rhombohedral scandium(III) oxide (R-3c, rhombohedral), with the lattice vectors of In$_{2}$O$_{3}$; PBEsol; lowest optical phonon at the zone centre (negative if imaginary): 151.9 cm⁻¹; mean electronic relative permittivity: 4.865; vs measured: unstrained Sc2O3 (Ia-3): electronic permittivity 3.96 (square of refractive index)